At the r²SCAN level, a neutral Sc vacancy in ScHfTaO6 (space group P42nm) (36-atom cell, from the pure elements) shows a defect formation enthalpy ΔHf of 15.13 eV.
At the MACE-MPA-0 (machine-learned potential) level, a neutral vacant niobium site (Va_Nb) (next to 12 Mn, 3 Nb and 1 Si) in Nb₃Mn₈Si (space group P3m1) (36-atom simulation cell, with respect to the elemental phases) shows a defect formation enthalpy ΔHf of 3.66 eV.